## ordered Hf₀.₅Zr₀.₅O₂ (P2₁), F in an interstitial position, ordered alloy
DD-RSH-CAM results
minimum F–Zr interatomic distance in charge state -1: 2.17 Å

## monoclinic ZrO₂ (P2₁/c), F in an interstitial position
HSE06 results
remark: the guest may have taken a host atom's site
minimum F–Zr interatomic distance in charge state +3: 2.20 Å
minimum F–Zr interatomic distance in charge state +1: 2.18 Å